Calculated properties

rev-vdW-DF2 run on SiH4 on an otherwise clean Pt(111) surface, coverage 0.94 per nm², reacted: split into SiH (on Pt) and 3 × H (on Pt), 3 Si-H bonds opened finished: shortest interfacial Si-Pt bond, adsorbate Si to substrate Pt = 2.29 Å